Calculated properties

DFT (PBEsol) predicts that Rh7Zn (Fm-3m) has a longitudinal speed of sound in a polycrystal of 6.138 km/s, a transverse speed of sound in a polycrystal of 3.397 km/s and an elastic Debye temperature of 473.6 K.